DFT results

At the PBEsol level, the band of the antisymmetric Mo-O stretch of O bonded to Mo (one mode per cell) at the reacting site after the step O-H* + O-MoO2Cl* → (O)2MoO2* + HCl (earlier: MoO2Cl2 binds at O-H and loses Cl as HCl) on Si(100)-(2×1), with one OH and one H on each dimer, and every OH on the same side of the row (1.2 nm² cell) (remark: not checked against measurements; the product may have lower forms) shows an infrared intensity (per cell, field normal to the surface) of 59 km/mol. According to non-spin-polarized r²SCAN+rVV10//rev-vdW-DF2 in VASP, the elementary step SiClCH₃* → SiCH₃* + Cl* on the Mo₅Si₃(110) surface (remark: the same calculation in rev-vdW-DF2 missed its lab check; these minima needn't be the lowest) has a forward barrier from the local minimum just before the transition state of 0.813 eV and a reverse barrier from the local minimum just after the transition state of 1.229 eV. At the PBEsol level, cubic rocksalt (B1) Al$_{0.67}$Sc$_{0.33}$N with magnesium and silicon substituting 8.33% and 8.33% of the cations, respectively (σ = 0, single SQS configuration, Al$_{24}$Sc$_{16}$Si$_4$Mg$_4$N$_{48}$) (remark: the same calculation in r2SCAN+rVV10 missed its lab check) shows an energy relative to the wurtzite phase of 54.2 meV per formula unit. At the DD-RSH-CAM level, an iodine-on-sulfur substitution in stibnite antimony(III) sulfide (substitutional on Wyckoff letter c (multiplicity 4), antimony coordination number 3, mean neighbour distance 2.63 Å) (remark: this method missed its lab check) shows a highest stable charge of 1 e and a lowest stable charge of -1 e. According to TASK on r²SCAN geometries, InAlP$_2$ (P-4m2) with 1.56% of the P sites occupied by O (3.4×10²⁰ cm⁻³) (neutral dopants arranged periodically in an ordered alloy, fixed undoped r2SCAN cell, without spin-orbit interaction) (remark: not checked against measurements) has a shift of the valence band edge on doping (aligned at the host's cores) of -0.020 eV, a spectral weight kept by the valence band edge of 95 %, a share of the valence band edge on O of 0.2 %, a spin splitting of the valence band edge (minority minus majority) of 0.005 eV, a shift of the conduction band edge on doping (aligned at the host's cores) of 0.036 eV and a spectral weight kept by the conduction band edge of 90 %. According to HSE06, a silicon-on-arsenic substitution neighboring a silicon-on-arsenic substitution in zinc-blende gallium(III) arsenide (charge -1, spin 1/2, about C2v symmetry, nucleus: Si with 4 Ga at 2.38 to 2.44 Å, part of the defect and with the most spin, mean of 2 alike) (remark: probably depends on the cell's size) has a net spin on the atom (in its Voronoi cell) of 0.147 electrons, a net s spin on the atom (in its PAW sphere) of 0.002 electrons, a net p spin on the atom (in its PAW sphere) of 0.064 electrons and a net d spin on the atom (in its PAW sphere) of 0.002 electrons. According to r2SCAN, S on O's site next to interstitial F in α-quartz SiO2 [P3221] (in its lowest form at each charge) (remark: not checked against measurements) has a relaxation volume (charge 0) of 40.8 Å³. According to harmonic transition-state theory on optB88-vdW//rev-vdW-DF2, the elementary step *CH$_3$CH$_2$I → *C$_2$H$_5$ + *I on Rh(111) in the presence of 1.9 adsorbed MeCp per nm² (supercell area of 1.57 nm²) (remark: the same calculation in rev-vdW-DF2 missed its lab check on clean surfaces' barriers) has a log10 of the forward rate constant in s⁻¹ (200 °C) of 9.8, a log10 of the forward rate constant in s⁻¹ (300 °C) of 10.4, a log10 of the forward rate constant in s⁻¹ (400 °C) of 10.8 and a log10 of the backward rate constant in s⁻¹ (300 °C, per site at unit coverages) of -1.4.